Simulation summary

SiH3CH3* → SiH2CH3* + H* elementary reaction on Si-terminated IrSi ((011) facet, axes b < a < c) with an Si precoverage of 7.6 per nm², 1.57 nm² cell | RPBE//rev-vdW-DF2 (remark: the reactant is unbound in this method, so this means little) | activation energy from the adsorbed reactant: 0.35 eV
quartz (silicon(IV) oxide) [P3221], Tc incorporated on the Si sublattice, charge +1, spin 1, about C2 symmetry, nucleus: Si with 4 O at 1.59 to 1.66 Å, 3.23 Å from the atom with the most spin, mean of 2 alike | r2SCAN on HSE06 geometries | integrated spin magnetization in the atom's Voronoi volume: 0.008 electrons
CH2CCHN* → CH2CCN* + H*, Al/Cu-terminated θ-CuAl2(101) | harmonic transition-state theory on RPBE//rev-vdW-DF2 (remark: the surface itself rearranges) | log10 of the forward rate constant in s⁻¹ at 200 °C: 0.4 | log10 of the forward rate constant in s⁻¹ at 300 °C: 2.6 | log10 of the forward rate constant in s⁻¹ at 400 °C: 4.3 | log10 of the backward rate constant in site⁻¹ s⁻¹ at 300 °C and unit coverages: 4.2
amorphous multicomponent oxide with In, Ga and Zn cations in a mole ratio of 3:2:1, O atom (bonded to 2 In, 1 Ga and 1 Zn; 2.95 Å from the defect) at an O vacancy holding one H (charge -1; as H on metal; the missing O was bonded to 2 In and 1 Ga; nearest metals Ga at 1.9 Å, In at 2.3 Å, In at 2.3 Å, In at 3.3 Å and In at 3.5 Å) | LAK on r2SCAN geometries (remark: such values missed their lab check; a learned potential made the glass; it may ionize in a larger cell; metals trap two of the electrons, and in HSE06 such forms are almost never as stable as charge +1) | ¹⁷O QCC (C_Q): 2.86 MHz